Task: estimate the HSE06 hybrid DFT result for GaLi$_2$NaP$_2$ (space group I$\bar{4}$2d).
Answer: calculated band-gap energy 2.24 eV